First-principles data

Calculations on a palladium interstitial defect (Pdᵢ) in B-Ta₂O₅ (C2/c) with r²SCAN with HSE06 band edges (remark: further charges may be stable) yield a ZPL energy for electron capture by the +3 charge state of 2.54 eV, an E_rel (e⁻ capture at q = +3) of 1.08 eV, a mean phonon energy of the q → q − 1 electron-capture transition with q = +3 of 55 meV, a Huang–Rhys factor S (lower bound, electron capture, q = +3) of 19.7, a classical energy barrier to non-radiative electron capture by the defect in charge state +3 of 0.50 eV and an emission maximum assuming radiative electron capture by a center of charge +3 of 1.46 eV. Calculations on the (110) face of bixbyite Dy₂O₃ (DyO₂-terminated, with O beneath and, on the other side, Dy-terminated, with Dy₂O₆, Dy, DyO₂, O, 2 Dy, O, DyO₂ and Dy₃O₆ beneath) with r2SCAN yield an average surface energy of 1.38 J m-2, a height of occupied surface states above the valence-band maximum (VBM) of 0.42 eV, a depth of empty surface states below the conduction band minimum of 0.68 eV and a mean tensile surface stress τ (in-plane average) of 0.3 N/m. Calculations on a vacant carbon site (VC) in C₈H₈Cu₂N₈ (P2₁/c) (site 4e at 0.44 0.56 0.8) with r²SCAN+rVV10 with HSE06 band edges yield a number of unpaired electrons per defect of charge 0 of 0.00 and a number of unpaired electrons per defect of charge -1 of 1. With r2SCAN, we obtain for the (010) surface of Y2O2(O2) (C2/m) (ending in YO2 over YO2) a change in distance of the outermost Y atoms from the slab midplane on relaxation of -0.14 Å and a change in distance of the outermost O atoms from the slab midplane on relaxation of -0.02 Å.